DFT results

PBE run on GeSi2N4 [Pm, monoclinic], strained +1.5% in shear between [010] and [100] finished: hole mass (harmonic mean over directions) = 1.176 m_e, energy relative to the unstrained cell = 0.684 meV/atom, shear stress = 1.295 GPa
PBEsol run on CdZn2In2O6 [R3m, rhombohedral] (remark: doubtful: the gap is so narrow that the bands may be inverted) finished: hole mass (harmonic mean over directions) = 0.404 m_e
rev-vdW-DF2 run on β-SnSe [Cmcm], +1.5% biaxial strain in the (010) plane finished: hole mass (harmonic mean over directions) = 0.091 m_e, energy relative to the unstrained cell = 4.354 meV/atom, mean in-plane stress, positive in tension = 1.712 GPa; vs lab value: unstrained SnSe (orthorhombic, distorted NaCl, Pnma): hole mass 0.15 m_e
r2SCAN+D3(BJ) run on Ag2TeO3 (silver tellurite) [Pma2, orthorhombic] finished: hole mass (harmonic mean over directions) = 1.540 m_e
PBE+D3+SOC run on Ga3Al2N5 [Imm2, orthorhombic] (remark: doubtful) finished: hole mass (harmonic mean over directions) = 0.538 m_e
r2SCAN run on α-cesium tin triiodide finished: hole mass (harmonic mean over directions) = 0.046 m_e
r2SCAN run on monoclinic silver antimony sulfide [C2/c, monoclinic], +0.75% strain applied along the [001] axis finished: hole mass (harmonic mean over directions) = 1.019 m_e, energy relative to the unstrained cell = 0.134 meV/atom, uniaxial stress, positive in tension = 0.256 GPa
PBE run on Ga3Al3As5P [P3m1, trigonal] finished: hole mass (harmonic mean over directions) = 0.178 m_e
r2SCAN run on Ga2InN3 [R3, rhombohedral], +1.6% strain applied along the [0001] axis finished: hole mass (harmonic mean over directions) = 0.322 m_e, energy relative to the unstrained cell = 2.831 meV/atom, uniaxial stress, positive in tension = 4.556 GPa
LAK run on CdSnGe2O7 [C2, monoclinic], +1% strain applied along the [100] axis finished: hole mass (harmonic mean over directions) = 2.445 m_e
PBE run on SnGe2SiO8 [P3, trigonal], under an applied pressure of 15 GPa finished: hole mass (harmonic mean over directions) = 1.528 m_e
WC run on InI (indium(I) iodide), sheet finished: hole mass (harmonic mean over directions) = 0.282 m_e
PBE run on SnCdS2, sheet, same cell size and shape as SnCdSe2 finished: hole mass (harmonic mean over directions) = 0.670 m_e
r2SCAN run on GaTe, sheet, +6% uniaxial strain in its plane, at right angles to a shortest lattice vector finished: hole mass (harmonic mean over directions) = 1.331 m_e, energy relative to the unstrained cell = 23.00 meV/atom, uniaxial stress, positive in tension = 3.372 N/m
WC run on elpasolite Rb2KScF6 [Fm-3m, cubic] (remark: doubtful) finished: hole mass (harmonic mean over directions) = 5.749 m_e
SCAN run on Mo2S3Se, sheet (remark: doubtful) finished: hole mass (harmonic mean over directions) = 2.902 m_e